Calculated properties

r2SCAN+rVV10 predicts that monoclinic Tl4Br3F2 in C2/m has a mean atomic volume of 28 Å^3/atom.

DFT (r2SCAN) gives monoclinic Rh2Ge3 in C2/m a mean atomic volume of 16 Å^3/atom.

r2SCAN+rVV10 gives trigonal WMoTeSeS2 in P3m1 a mean atomic volume of 20 Å^3/atom.

DFT (r2SCAN) predicts that hexagonal HfRuC in P-62m has a mean atomic volume of 12 Å^3/atom.